## Mo (molybdenum) (Im-3m), ordered alloy with Al substituting for 1 of 16 Mo atoms, neutral Mo15Al cell of symmetry Pm-3m, in tension along [100], other stresses relaxed
r²SCAN results
distance between the Mo-Mo neighbours that the load stretches most (at 0% tensile strain): 3.170 Å
distance between the Mo-Mo neighbours that the load stretches most (at 1% tensile strain): 3.204 Å
distance between the Mo-Mo neighbours that the load stretches most (at 2.5% tensile strain): 3.256 Å
distance between the Mo-Mo neighbours that the load stretches most (at 5% tensile strain): 3.343 Å
distance between the Mo-Mo neighbours that the load stretches most (at 7.5% tensile strain): 3.429 Å
distance between the Mo-Mo neighbours that the load stretches most (at 10% tensile strain): 3.514 Å